When the reaction Ru(tmm)(CO)3 → Ru(tmm)(CO)2* + CO (Ru(tmm)(CO)3 = tricarbonyl(trimethylenemethane)ruthenium) on aminated m-HfO₂(001) with 3.8 bridging NH₂/nm² and 3.8 bridging OH/nm² (1.06 nm² surface unit cell, gas-phase pressure of 10 Pa) is calculated with transition-state theory on rev-vdW-DF2//r2SCAN+rVV10 (remark: this method missed its lab check on sticking probabilities; a lower path may exist; a lower, reacted state exists; the slab has a lower form), the log10(r_net / s⁻¹) per site at 150 °C, competing reactions neglected is -14.9, the log10(r_net / s⁻¹) per site at 250 °C, competing reactions neglected is -12.0, the log10(r_net / s⁻¹) per site at 350 °C, competing reactions neglected is -10.0 and the log10(r_net / s⁻¹) per site at 450 °C, competing reactions neglected is -8.6.